With r²SCAN, we obtain for an O atom (bonded to 1 In and 2 Ga; 3.01 Å from the defect) at an O vacancy holding one H (charge +1; as H on metal; the missing O was bonded to 2 In and 2 Zn; nearest metals Zn at 1.7 Å, Zn at 2.0 Å, In at 2.1 Å, In at 3.0 Å and In at 3.5 Å) in melt-quenched amorphous InGaZnO4 (quench rate 270 K/ps) (remark: such values missed their lab check; a learned potential made the glass) a ¹⁷O quadrupolar coupling constant C_Q of 4.36 MHz and a ηQ of 0.09.
With transition-state theory with Eckart tunneling on PBE0-D3(BJ)//ωB97X-D3(BJ), we obtain for the gas-phase reaction CH3C(O)OH + cyclo[CH2SiH2CH2SiH2] → CH3SiH2CH2SiH2OC(CH3)O (second reactant: a molecular model of a carbosilane ring of two Si; surface modeled: a low-k organosilicate) (remark: not checked against measurements) a log10(k∞/cm³ molecule⁻¹ s⁻¹) at 100 °C of -27.6, a log10(k∞/cm³ molecule⁻¹ s⁻¹) at 200 °C of -25.0, a log10(k∞/cm³ molecule⁻¹ s⁻¹) at 300 °C of -23.3 and a log10(k∞/cm³ molecule⁻¹ s⁻¹) at 400 °C of -22.1.
With HSE06 on r2SCAN+rVV10 geometries, we obtain for a free-standing (100) film of 6 cation layers cut from polar orthorhombic (Pca21) HfO2 (polar axis c, with 3 H2O taken up on each face per 25 Å² cell) (remark: not checked against measurements; some molecules are loosely bound and turn easily; sensitive to the arrangement of H; the k-mesh can miss a band edge) an E_vac − E_VBM at the surface with the higher E_vac of 7.34 eV, an ionisation energy on the lower-vacuum-level side of 7.31 eV, a χ (face with higher E_vac) of 1.08 eV, an EEA on the low-vacuum-level side of the slab of 1.05 eV and a theoretical band gap (counting any surface states) of 6.26 eV.
With RPBE, we obtain for a 4-atom Rh cluster on Ag(111) (lowest form found, unreacted with the surface) (remark: the same calculation in r2SCAN+rVV10 missed its lab check) an energy gain per atom on clustering of isolated adatoms (positive if clustering is favourable) of 1.12 eV, a reaction energy for cluster(N) → cluster(N−1) + isolated adatom, all adsorbed of 1.66 eV, an energy per metal atom referenced to the bulk phase of the metal of 1.61 eV, a per-atom atomization energy of the supported cluster, to free atoms and the bare surface of 3.37 eV and an E_frag (2 + 2 atoms, fragments adsorbed) of 1.90 eV.
With RPBE//rev-vdW-DF2, we obtain for the reaction NbF5(g) + 13/2 SiH2I2(g) → NbSi2(s) + 5/4 SiF4(g) + 13/4 SiI4(g) + 13/2 H2(g), per NbF5 consumed (remark: this method missed its lab check, putting depositions too far uphill) an electronic energy of reaction of -2.32 eV, a reaction Gibbs energy at 200 °C with all gaseous species at partial pressures of 1 bar of -3.43 eV, a reaction Gibbs energy at 300 °C with all gaseous species at partial pressures of 1 bar of -3.63 eV and a reaction Gibbs energy at 400 °C with all gaseous species at partial pressures of 1 bar of -3.84 eV.
Calculations on ferroelectric t-BaTiO3(001) (P4mm) between (001)-oriented palladium plates with no voltage across them (17 cation planes thick, ending in TiO2, fcc Pd strained to fit the film, abrupt single-domain model) with TASK on r2SCAN+rVV10 geometries (remark: not checked against measurements; carriers spilled into the film in r2SCAN+rVV10, so barriers and fields reflect a pinned band edge, not the interface) yield an internal electric field along the film normal (positive along the polarization) of -2.4 MV/cm.
Calculations on CH3N(CH3)CH2C(CH3)O adsorbed on θ-CuAl2(001) with Al termination with rev-vdW-DF2 yield a ΔE_ZPE upon adsorption of 0.08 eV, a q_Bader(ads) of -1.75 e, a ΔWF on adsorption, 1.46 nm² per adsorbate of -0.81 eV and a highest harmonic vibrational frequency of the adsorbate of 3067 cm⁻¹.
Calculations on Ni in the symmetric tilt Σ3(111)/[1-10] GB of fcc Cu (Γ = 1/0.66 atoms/nm²) with r²SCAN (remark: this method missed its lab check) yield a segregation energy at the preferred site with respect to the substitutional position in bulk Cu (negative = exothermic) of 0.01 eV.
Calculations on the electron-induced dipolar dissociation of gaseous RuO3 into O⁻ and RuO2⁺ with r2SCAN-D4//ωB97X-D3(BJ) (remark: not checked against measurements) yield a thermochemical threshold at 0 K of 13.09 eV.
With transition-state theory on rev-vdW-DF2//r2SCAN+rVV10, we obtain for the reaction SiH3Me → SiH2Me* + H* (SiH3Me = methylsilane) on unpassivated, adsorbate-free p(2x2) Ge(100) with asymmetric surface dimers (supercell area 1.28 nm², p_gas = 10 Pa) (remark: this method missed its lab check on sticking probabilities; a lower path may exist) an Arrhenius activation energy Ea with the adsorbed state as initial state, T = 250 °C of 0.67 eV, a log10 of the forward rate constant from the adsorbed state (s⁻¹) at 250 °C of 5.9, a lg(k_rev/s⁻¹), T = 250 °C of -1.9 and a log10 of the site-normalized forward reaction rate in s⁻¹ at 250 °C, treating the reaction as irreversible of -2.0.
With r2SCAN with semicore states, we obtain for an O atom (bonded to 3 Ga at 1.84 to 2.03 Å) in amorphous In-Ga oxide (In:Ga = 1:2) (defect-free, quenched sample 1) (remark: such values missed their lab check; a learned potential made the glass) a ¹⁷O quadrupolar coupling constant C_Q of 6.12 MHz.
With ωB97M-V//ωB97X-D3(BJ), we obtain for gaseous RhF(OH) (name: fluoro(hydroxo)rhodium) (remark: not checked against measurements) a vertical ionization potential of 10.15 eV, an adiabatic ionisation energy of 9.92 eV, a vertical electron affinity (VEA) of 2.00 eV, an adiabatic electron affinity Eea of 2.20 eV and a vertical detachment energy (VDE) of the anion of 2.39 eV.
Calculations on a pair of neutral Ge and In atoms in vacuum (lowest state found, referenced to the free atoms) with scalar-relativistic r2SCAN (remark: not checked against measurements) yield an interaction potential at an internuclear distance of 2.4 Å of -2.170 eV.
With PBE0-D3(BJ)/SMD//B3LYP-D4, we obtain for the aqueous cleavage of the Nb-O bond of NbO(OH)2-ONbO(OH)2 (a cluster model of Nb2O5) by HF with H3O⁺ (3 further explicit waters, etchant at 1 mol/L, its parts already together, a second alternative to the lowest path found, a path on which the metal first binds the new group) (remark: this method missed its lab check; rough, as a constrained structure stands in for a saddle; the metal has fewer neighbors than in many solids, so may react far more easily than its film; the metal may hold too few waters; ωB97M-V's barriers on metals are below measured ones; forms with a further bridge, which can be much lower, were left out) a largest free energy barrier at 25 °C measured from the reactants or any preceding minimum of 40.1 kJ mol⁻¹.
With HISS, we obtain for an interstitially incorporated N2 molecule in amorphous gallium-zinc oxide (Ga:Zn molar ratio of 1:5) (mean over positions adjacent to cavities, electron chemical potential at the CBM, measured from N2 gas) (remark: a learned potential made the glass; not checked against measurements; without dispersion) a formation energy at charge 0 of 0.99 eV.
Calculations on the reaction La* + 3 F* + 3 CH3OH(g) → La vacancy + La(OCH3)3(g) + 3 HF(g) at a top La atom (originally bonded to 9 F) on LaF3(0001) facet (1.33 nm² supercell) with RPBE//r2SCAN+rVV10 (remark: r2SCAN+rVV10 missed its lab check on which materials etch) yield an overall energy of reaction per atom etched of 5.09 eV.
With ωB97M-V/SMD//B3LYP-D4, we obtain for the second saddle point along the reaction path for Si–N bond rupture by H3PO4 in water-solvated Si(NH2)3-N(CH3)2 (cluster model for SiCN) (3 further explicit waters, etchant at 1 mol/L, associative path; at this point: Si-N breaks) a bond order (Wiberg) of the Si–N linkage to the departing fragment of 0.08, an intrinsic atomic orbital (IAO) charge on the Si center of 1.81 e and an IAO atomic charge on the departing N atom of -0.53 e.
With TASK on r2SCAN+rVV10 geometries, we obtain for 2H-WSe2 (P63/mmc) with P on 6.25% of the Se sites (2.0×10²¹ cm⁻³) (bulk layered crystal, periodic array of neutral dopants, at the undoped r2SCAN+rVV10 lattice, no spin-orbit coupling) (remark: not checked against measurements) an E_VBM − EF (pristine host, rigid bands, equal hole concentration) of 0.460 eV and a D(EF) for rigid bands of the pure host at matched hole density of 1.1e+22 per eV per cm³.
Calculations on the Langmuir–Hinshelwood step cyclo[C(CH2CH2)CHCHCHCH](a) + O(a) → cyclo[C(CHCH2)CHCHCHCH](a) + OH(a) over Mo(110) with RPBE//rev-vdW-DF2 (remark: not checked against measurements) yield a reaction energy at infinite separation of the adsorbed species of 0.31 eV.
With r2SCAN + T-matrix and Boltzmann transport, we obtain for Te substituting for Sb in B3 AlSb (+1 charge state, 1 × 10²⁰ defects per cm³, excluding phonon scattering by free carriers) (remark: this method missed its lab check on dopants that give free carriers; the defect's scattering is probably a little low) a κL reduction at 300 K of 14 % and a 1/κ_defective − 1/κ_pristine at 300 K of 2.6 m K/kW.
With optB88-vdW//rev-vdW-DF2, we obtain for the surface reaction Rh(acac)3(ads) → Rh(acac)2(ads) + acac(ads) on Rh(111) at an initial H coverage of 7.6 nm⁻² (1.57 nm² cell, acac: acetylacetonate) (remark: the same calculation in rev-vdW-DF2 missed its lab check on clean surfaces' barriers; no saddle, and the path may rise further) an activation energy along the proposed path, from the adsorbed reactant of 1.21 eV.
With transition-state theory on r2SCAN+rVV10, we obtain for the reaction O-[C2H6ClSi]* + HfCl4 → O-HfCl3* + [C2H6ClSi]Cl at a full inhibitor layer of dichlorodimethylsilane (bound by SiMe2Cl2 + H* → SiC2H6Cl* + HCl; 2.8 per nm²), less one molecule per cell, on amorphous SiO2 with 4.1 OH per nm² (1.45 nm² cell, gas at 10 Pa) (remark: not checked against measurements; one patch of a glass that a learned potential made; the slab has a lower form; with estimated vibrations) a log10 of the attempt frequency for reaction from the adsorbed state in s⁻¹ at 250 °C of 13.1 and a log10 of the forward rate constant from the adsorbed state (s⁻¹) at 250 °C of -8.3.
Calculations on the reaction 3 Mo(CO)6(g) + 2 SiH2I2(g) → Mo3Si(s) + SiI4(g) + 18 CO(g) + 2 H2(g) with rev-vdW-DF2 (remark: this method missed its lab check, putting depositions too far uphill) yield an electronic energy of reaction of 13.80 eV, a reaction Gibbs energy at 200 °C with all gaseous species at partial pressures of 1 bar of 2.19 eV, a reaction Gibbs energy at 300 °C with all gaseous species at partial pressures of 1 bar of -0.01 eV and a reaction Gibbs energy at 400 °C with all gaseous species at partial pressures of 1 bar of -2.18 eV.
Calculations on the reaction BH3(g) + H* → BH2* + H2(g) (exchange with a surface group; the two bonds swap partners) at a surface Si atom on hydrogen-covered silicon (001)-2×1 surface with its in-plane lattice parameter changed by −3.0% (2.22 nm² supercell) with r2SCAN+rVV10 (remark: other bonds change too) yield a ZPE(separated products) − ZPE(separated reactants) of -0.09 eV.
With HSE06, we obtain for Ni substituting for Ga in wurtzite GaN (charge -1, spin 1, about C1 symmetry, nucleus: N with 3 Ga at 1.91 Å and 1 Ni at 2.02 Å, 2.02 Å from the atom with the most spin) a smallest-magnitude principal value of the ¹⁴N hyperfine tensor of 7.41 MHz, a nitrogen-14 hyperfine interaction tensor eigenvalue with the middle absolute value of 7.80 MHz, a principal ¹⁴N hyperfine coupling constant of largest magnitude of 12.9 MHz and a core-polarization correction to the ¹⁴N Fermi-contact hyperfine coupling of -1.35 MHz.
With r2SCAN+rVV10, we obtain for the reaction C6H11* + H2O → C6H12O + H* at a full inhibitor layer of 3-hexyne (bound by hexyne + H* → C6H11*; 2.8 per nm²) on OH-covered Cu2O(100) (5.6 bridging OH per nm²), a model for native Cu oxide (surface cell area 1.43 nm²) a length of the new H-O bond in the product (shorter of two) of 0.97 Å and a length of the new H-O bond in the product (longer of two) of 0.97 Å.
Calculations on ZrO2 (polar orthorhombic Pca2₁) doped with Sr on 3.12% of the cation sublattice and charge-balanced by vacancies on 1.56% of O sites (film orientation (001), biaxial strain -3%, one Zr31SrO63 SQS, switching path: uniform, via tetragonal) with r2SCAN+rVV10 (remark: not checked against measurements) yield a polarisation switching barrier of 43.0 meV per formula unit, a ΔE between final and initial polarization states, E_final − E_initial, with dopants kept on their original sites of 35.5 meV per formula unit and a c-axis spontaneous polarization, half the polarization change on switching of 55.5 μC/cm2.
Calculations on an interstitial O2 molecule in amorphous In-Ga-Zn oxide (In:Ga:Zn = 1:1:2) (at a site beside a void where it rests at charge 0 as a triplet O2 molecule, with O bonded to no metal, and O bonded to Zn at 2.36 Å, Zn at 2.44 Å) with HSE06 (remark: a learned potential made the glass; not checked against measurements, and a related check on crystals missed; one site in one model) yield an E_CBM - E(0/−2) of 0.70 eV, an E_CBM - E(0/−1) of 0.64 eV and an E_CBM - E(−1/−2) of 0.76 eV.
Calculations on a bilayer of WSSe (S-W-Se from the bottom) on WSe2 in AbA AbA stacking (atomic planes listed from the bottom, A/B/C for anions, layers strained to share one in-plane unit cell) with rev-vdW-DF2 (remark: not checked against measurements; sensitive to the choice of valence shells) yield a total energy relative to the AbA BcB configuration of 77.75 meV per unit cell and an interlayer gap Δz between the interfacial atomic planes of 3.708 Å.
With ωB97X-D3(BJ), we obtain for gaseous MoH(CO)5⁺ (singlet, cation of: pentacarbonylhydridomolybdenum) a R_Mo–H of 1.658 Å, a shortest Mo–C bond length (central atom to ligand) of 1.964 Å, a longest Mo–C distance from the central atom to a ligand of 2.121 Å, a smallest carbon–molybdenum–carbon angle of 81 °, a largest carbon–molybdenum–carbon bond angle of 174 ° and a smallest angle between Mo–C and Mo–H bonds at the same Mo atom of 57 °.
Calculations on a bilayer of α-In2Se3-type Ga2Se3 (fourfold side up) on α-In2Se3-type Ga2Se3 (fourfold side down) sliding from AbBcA BaCcB to AbBcA CbAaC stacking (sites lettered from the bottom, anions in capitals) with optB86b-vdW (remark: not checked against measurements; sensitive to the choice of valence shells) yield an interlayer binding energy of 20.45 meV/Å^2 and a maximum interfacial shear stress between the sliding layers of 336 MPa.
With r²SCAN, we obtain for H interstitial in amorphous In-Zn-O (In:Zn = 2:1) (charge: -1, H–In bonds: 1.92 Å, 1.97 Å, 2.22 Å, H to nearest O: 2.66 Å) (remark: a learned potential made the glass; this method's wavenumbers just missed their lab check) a highest harmonic wavenumber of H of 1474 cm⁻¹ and a Bader charge of H of -0.50 e.